Simulation summary

We ran DFT (r2SCAN) on CrB-type vanadium monoboride and found that its width of the hyperbolic range of photon energy is 0.00 eV, its chroma C* is 5, its lightness L* is 75, its redness a* is 5, its yellowness b* is 1 and its least plasma energy over polarisations is 3.49 eV.